First-principles data

aluminum nitride, interstitial Mg atom (Mg_i), in the lowest form on its migration path by hybrid DFT (HSE06) (remark: a rival form or path lies close; not checked against measurements) → Ω_rel for q = +2 with EF at the valence-band maximum 9.3 Å³, relaxation volume (charge state +2, electron reservoir at the CBM) 23.3 Å³
ordered Hf0.5Zr0.5O2 (Pc, monoclinic), pair made of a native O interstitial and W at the Hf position (O_i–W_Hf), an ordered alloy, in its lowest form at each charge by DFT (r2SCAN) (remark: not checked against measurements) → Ω_rel for q = +2 with EF at the valence-band maximum 2.3 Å³, relaxation volume (charge state +2, electron reservoir at the CBM) 6.5 Å³, rate of change of the formation energy with equibiaxial tensile strain in (001), charge +2, Fermi level at the top of the valence band 30 meV/%, dE^f/dε under [100] uniaxial tension, charge state +2, EF = EV -56 meV/%
titanium nitride, B at the N position (B_N) by DFT (PBEsol) (remark: not checked against measurements) → Ω_rel 3.0 Å³, formation energy sensitivity to equibiaxial tensile strain in the (001) plane, ∂E_form/∂ε -91 meV/%, strain derivative of the defect formation energy under uniaxial tension along [100] -38 meV/%
Al3 Ir1 (P63/mmc, hexagonal), antisite Al on the Ir sublattice (Al_Ir) by DFT (r2SCAN) (remark: the lattice has imaginary phonons in one or more functionals) → defect relaxation volume (192-site supercell) 5.2 Å³, d_min(defect–Al) 2.49 angstrom
rutile GeO2 (P42/mnm), F on O's site next to a vacancy of O, in its lowest form at each charge by DFT (r2SCAN) (remark: not checked against measurements) → Ω_rel for q = +1 with EF at the valence-band maximum 3.9 Å³, relaxation volume (charge state +1, electron reservoir at the CBM) 12.2 Å³, rate of change of the formation energy with equibiaxial tensile strain in (001), charge +1, Fermi level at the top of the valence band -191 meV/%, dE^f/dε under [100] uniaxial tension, charge state +1, EF = EV -51 meV/%
carbon (Fd-3m, cubic), substitutional Al (Al_C), in its lowest form at each charge by DFT (r2SCAN) → relaxation volume in charge state 0 10.3 Å³, biaxial strain coefficient of the formation energy, (001) plane, tensile strain positive, charge state q = 0 -515 meV/%, strain sensitivity of the defect formation energy under [110] uniaxial tensile stress, signed minimum over orientations (q = 0) -281 meV/%, highest slope of formation energy vs. tensile strain among defect orientations, uniaxial stress along [110], charge 0 -228 meV/%
polar orthorhombic hafnia (Pca21, orthorhombic), pair made of Si at the Hf position and N at the O position (Si_Hf–N_O), in its lowest form at each charge by DD-r2SCAN (remark: not checked against measurements) → Ω_rel for q = +3 with EF at the valence-band maximum -2.3 Å³, relaxation volume (charge state +3, electron reservoir at the CBM) 3.2 Å³, rate of change of the formation energy with equibiaxial tensile strain in (001), charge +3, Fermi level at the top of the valence band -31 meV/%, dE^f/dε under [100] uniaxial tension, charge state +3, EF = EV -17 meV/%
vanadium carbide (Fm-3m, cubic), H bound to the V vacancy, H next to 5 V, host C displaced off the lattice sites by DFT (r2SCAN) (remark: run without spin, though r2SCAN would give the crystal moments; rough, from a coarse k-mesh) → Ω_rel -0.3 Å³
4H-silicon carbide, interstitial W atom (W_i), in the lowest form on its migration path by DFT (r2SCAN) (remark: a rival form or path lies close; not checked against measurements) → relaxation volume in charge state 0 15.5 Å³
B2 RuAl (Pm-3m), Ru on Al's site by DFT (PBEsol) (remark: not checked against measurements) → Ω_rel 1.9 Å³, defect-induced magnetic moment change ΔM 2.1 μB, formation energy sensitivity to equibiaxial tensile strain in the (001) plane, ∂E_form/∂ε -27 meV/%, strain derivative of the defect formation energy under uniaxial tension along [100] -9 meV/%
Al3 Ni2 (P-3m1, trigonal), missing Ni atom (v_Ni) by DFT (r2SCAN) → defect relaxation volume (135-site supercell) -1.8 Å³
rock-salt zirconium nitride, Ag at the Zr position (Ag_Zr) by RPBE (remark: not checked against measurements) → Ω_rel 3.1 Å³, formation energy sensitivity to equibiaxial tensile strain in the (001) plane, ∂E_form/∂ε -71 meV/%, strain derivative of the defect formation energy under uniaxial tension along [100] -29 meV/%
IGZO (P2/m, monoclinic), pair made of a native O interstitial and Hf at the In position (O_i–Hf_In), with its cations ordered, in its lowest form at each charge by hybrid DFT (HSE06) (remark: not checked against measurements) → Ω_rel for q = +1 with EF at the valence-band maximum 10.4 Å³, relaxation volume (charge state +1, electron reservoir at the CBM) 14.1 Å³, rate of change of the formation energy with equibiaxial tensile strain in (001), charge +1, Fermi level at the top of the valence band -4 meV/%, dE^f/dε under [100] uniaxial tension, charge state +1, EF = EV -44 meV/%
bixbyite indium(III) oxide, interstitial Li atom (Li_i), in the lowest form on its migration path by DFT (PBEsol) (remark: not checked against measurements) → Ω_rel for q = +1 with EF at the valence-band maximum 6.1 Å³, relaxation volume (charge state +1, electron reservoir at the CBM) 11.4 Å³
gallium nitride, pair made of a missing N atom and O at the N position (v_N–O_N), in its lowest form at each charge by DFT (r2SCAN) (remark: the pair may not be bound; not checked against measurements) → Ω_rel for q = +2 with EF at the valence-band maximum 0.8 Å³, relaxation volume (charge state +2, electron reservoir at the CBM) 12.3 Å³, rate of change of the formation energy with equibiaxial tensile strain in (001), charge +2, Fermi level at the top of the valence band -74 meV/%, strain derivative of the defect formation energy for uniaxial stress along [100] (tensile strain positive), charge state +2, EF at the VBM, minimum over defect orientations -34 meV/%, max ∂E_form/∂ε for [100] uniaxial stress, tension positive, maximum taken over orientations, charge state q = +2, εF = VBM -10 meV/%
silicon, pair made of substitutional Sn and substitutional C (Sn_Si–C_Si), in its lowest form at each charge by hybrid DFT (HSE06) → relaxation volume in charge state 0 -12.8 Å³, biaxial strain coefficient of the formation energy, (001) plane, tensile strain positive, charge state q = 0 98 meV/%, strain sensitivity of the defect formation energy under [110] uniaxial tensile stress, signed minimum over orientations (q = 0) 39 meV/%, highest slope of formation energy vs. tensile strain among defect orientations, uniaxial stress along [110], charge 0 53 meV/%